First-principles data

Within r2SCAN, Cl2I4K2Sn (C2/m, No. 12) is found to have a mean distance from the Sn site to its 2 nearest neighbours of 2.489 Å.